| Formula | Case | Theory | Remark | Initial-state O 1s core-level binding energy shift relative to the O average in the defect-free film [eV] | Initial-state chemical shift of the O 1s XPS binding energy from the same atom's defect-free value [eV] |
|---|---|---|---|---|---|
| amorphous multicomponent oxide with In, Ga and Zn cations in a mole ratio of 1:2:1 | O atom (bonded to 2 Ga and 1 Zn; 3.25 Å from the defect) at an O vacancy holding one H (charge -1; as H on metal; the missing O was bonded to 1 In, 1 Ga and 1 Zn; nearest metals In at 1.6 Å, Zn at 1.9 Å, Ga at 2.1 Å, Ga at 3.1 Å and Ga at 3.3 Å) | DFT-r2SCAN | not checked against measurements; a learned potential made the glass; it may ionize in a larger cell; metals trap two of the electrons, and in HSE06 such forms are almost never as stable as charge +1; includes a lasting rearrangement of the glass; without the cell's charged background, about 0.2 eV higher per unit of positive charge; with the core hole its sign may differ | 0.16 | 0.02 |
| amorphous multicomponent oxide with In, Ga and Zn cations in a mole ratio of 2:1:3 | O atom (bonded to 1 In and 3 Zn; 3.20 Å from the defect) at an O vacancy holding two H (charge 0; as two H on metals; the missing O was bonded to 4 In; nearest metals In at 2.2 Å, In at 2.3 Å, In at 2.4 Å, In at 2.8 Å and Zn at 3.0 Å) | DFT-r2SCAN | not checked against measurements; a learned potential made the glass; with the core hole its sign may differ | 0.01 | 0.04 |
| amorphous Ga-Zn-O with Ga:Zn = 1:1 | O atom (bonded to 4 Zn; 3.94 Å from the defect) at an O vacancy holding two H (charge 0; as two H on metals; the missing O was bonded to 2 Ga and 1 Zn; nearest metals Ga at 1.8 Å, Ga at 2.1 Å, Zn at 2.1 Å, Ga at 3.5 Å and Zn at 3.7 Å) | DFT-r2SCAN | not checked against measurements; a learned potential made the glass; with the core hole its sign may differ | -0.47 | 0.02 |
| amorphous In-Ga oxide (In:Ga = 1:2) | O atom (bonded to 1 In and 2 Ga; 2.41 Å from the defect) at an O vacancy with two H 3.5 and 4.1 Å away (charge 0; as two H on metals; the missing O was bonded to 1 In and 2 Ga; the metals nearest to the vacant site are Ga at 2.0 Å, In at 2.0 Å, Ga at 2.3 Å, In at 3.0 Å and In at 3.5 Å) | DFT-r2SCAN | not checked against measurements; a learned potential made the glass; with the core hole its sign may differ | 0.24 | -0.11 |
| amorphous multicomponent oxide with In, Ga and Zn cations in a mole ratio of 1:4:1 | O atom (bonded to 1 In and 2 Ga; 3.20 Å from the defect) at interstitial H (charge -1; as a hydroxyl; nearest metals Ga at 2.4 Å, Ga at 2.7 Å, In at 2.8 Å, In at 3.0 Å and Ga at 3.1 Å) | DFT-r2SCAN | not checked against measurements; a learned potential made the glass; metals trap two of the electrons, and in HSE06 such forms are almost never as stable as charge +1; without the cell's charged background, about 0.2 eV higher per unit of positive charge; with the core hole its sign may differ | -0.01 | -0.11 |
| amorphous In-Zn-O with In:Zn = 5:1 | O atom (bonded to 2 In and 1 Zn; to 3 In and 1 Zn without the defect; 2.92 Å from the defect) at interstitial H (charge -1; as H on metal; nearest metals Zn at 1.7 Å, In at 2.2 Å, In at 2.4 Å, Zn at 3.1 Å and In at 3.1 Å) | DFT-r2SCAN | not checked against measurements; a learned potential made the glass; usually not the lowest form at this charge; includes a lasting rearrangement of the glass; without the cell's charged background, about 0.2 eV higher per unit of positive charge; with the core hole its sign may differ | 0.06 | -0.12 |
| amorphous multicomponent oxide with In, Ga and Zn cations in a mole ratio of 5:1:6 | O atom (bonded to 3 In; to 2 In and 1 Zn without the defect; 3.91 Å from the defect) at interstitial H (charge +1; as a hydroxyl; nearest metals Zn at 2.4 Å, Zn at 2.4 Å, In at 2.6 Å, Ga at 2.7 Å and In at 2.9 Å) | DFT-r2SCAN | not checked against measurements; a learned potential made the glass; without the cell's charged background, about 0.2 eV higher per unit of positive charge; with the core hole its sign may differ | -0.05 | 0.29 |
| amorphous multicomponent oxide with In, Ga and Zn cations in a mole ratio of 2:3:1 | O atom (bonded to 2 In and 2 Ga; 2.61 Å from the defect) at interstitial H (charge -1; as H on metal; nearest metals Ga at 1.7 Å, In at 1.9 Å, Ga at 2.8 Å, Ga at 3.0 Å and Ga at 3.0 Å) | DFT-r2SCAN | not checked against measurements; a learned potential made the glass; usually not the lowest form at this charge; without the cell's charged background, about 0.2 eV higher per unit of positive charge; with the core hole its sign may differ | 0.43 | 0.13 |
| amorphous multicomponent oxide with In, Ga and Zn cations in a mole ratio of 10:1:1 | O atom (bonded to 2 In and 1 Ga; to 3 In and 1 Ga without the defect; 3.86 Å from the defect) at an O vacancy (charge 0; the missing O was bonded to 4 In; nearest metals In at 1.5 Å, In at 1.9 Å, In at 2.4 Å, In at 2.6 Å and In at 3.7 Å) | DFT-r2SCAN | not checked against measurements; a learned potential made the glass; includes a lasting rearrangement of the glass; with the core hole its sign may differ | -0.37 | -0.31 |
| amorphous In-Zn-O with In:Zn = 1:3 | O atom (bonded to 2 In and 2 Zn; 3.31 Å from the defect) at an O vacancy holding one H (charge -1; as H on metal; the missing O was bonded to 3 In and 1 Zn; nearest metals Zn at 1.8 Å, In at 1.9 Å, Zn at 2.0 Å, In at 2.8 Å and In at 3.7 Å) | DFT-r2SCAN | not checked against measurements; a learned potential made the glass; it may ionize in a larger cell; metals trap two of the electrons, and in HSE06 such forms are almost never as stable as charge +1; includes a lasting rearrangement of the glass; without the cell's charged background, about 0.2 eV higher per unit of positive charge; with the core hole its sign may differ | -0.23 | -0.18 |
| amorphous multicomponent oxide with In, Ga and Zn cations in a mole ratio of 3:1:1 | O atom (bonded to 2 In and 1 Ga; 2.95 Å from the defect) at interstitial H (charge +1; as a hydroxyl; nearest metals Zn at 2.4 Å, Zn at 2.4 Å, In at 2.7 Å, In at 2.9 Å and Ga at 3.0 Å) | DFT-r2SCAN | not checked against measurements; a learned potential made the glass; without the cell's charged background, about 0.2 eV higher per unit of positive charge; with the core hole its sign may differ | 0.39 | 0.17 |
| amorphous multicomponent oxide with In, Ga and Zn cations in a mole ratio of 1:1:2 | O atom (bonded to 2 In, 1 Ga and 1 Zn; 3.30 Å from the defect) at an O vacancy holding one H (charge +1; as H on metal; the missing O was bonded to 1 In and 2 Zn; nearest metals Zn at 1.9 Å, Zn at 1.9 Å, In at 2.8 Å, Ga at 3.2 Å and Ga at 3.4 Å) | DFT-r2SCAN | not checked against measurements; a learned potential made the glass; without the cell's charged background, about 0.2 eV higher per unit of positive charge; with the core hole its sign may differ | 0.99 | 0.10 |